Calculated properties

Within PET-OMat-S (machine-learned potential), Ru4SiGe3 (space group R3) is found to have an E_f of -0.33 eV atom⁻¹.
Within PET-MAD-S 1.6+D3(BJ) (machine-learned potential), AgCuBr2 (space group P-4m2) is found to have an E_f of -0.38 eV atom⁻¹.